Computed values

aluminium sulphide [#12]; RS-DDH; calculated band-gap energy: 2.68 eV; vs expt.: Al2S3 (α, P61): band gap 4.1 eV (300 K)
TaHfMo2P4 [Pmm2]; PET-OMAD-S (machine-learned potential); Hill shear modulus: 112.5 GPa; VRH-averaged elastic modulus E: 282.2 GPa; Poisson's ratio (Voigt–Reuss–Hill average): 0.254; longitudinal wave velocity of the polycrystalline aggregate: 6.096 km s⁻¹; transverse wave speed c_T in a polycrystalline solid: 3.500 km s⁻¹; Debye temperature from elastic constants: 466.6 K